DFT results

According to DFT (r2SCAN), LaY3B24 (space group Pmmm) has an avg. Bader vol. (La) of 19.3 Å³, an avg. Bader vol. (Y) of 15.2 Å³ and an avg. Bader vol. (B) of 8.8 Å³.